DFT results

We ran r2SCAN on orthorhombic NdV2O6(IO3) (No. 57) and found that its energy offset between the first and second valence bands is 0.00 eV.
When tetragonal calcium hafnium oxide CaHfO3 (No. 140) is calculated with r2SCAN, the energy above the convex hull is 64 meV per atom, the E_coh is 6.98 eV/atom, the ρ is 6.84 g/cm³ and the ΔEf with SOC is -3.588 eV/atom. When CaHfO3 (Pnma) is measured, the formation enthalpy is -425.1 kcal/mol (298 K).
When Hg2TiV2S6 (C2/m) is calculated with HSE06, the theoretical Eg is 0.00 eV.
When monoclinic Fr2Ag2SeS (No. 11) is calculated with r2SCAN+rVV10, the number of electrons in occupied 4d states per Ag atom is 9.8, the silver 4d band centre (filled states only, valence band top at zero) is -3.37 eV, the number of electrons in occupied 4p states per Se atom is 5.1, the selenium 4p band centre (filled states only, valence band top at zero) is -1.28 eV, the number of electrons in occupied 3p states per S atom is 5.1 and the sulfur 3p band centre (filled states only, valence band top at zero) is -1.52 eV.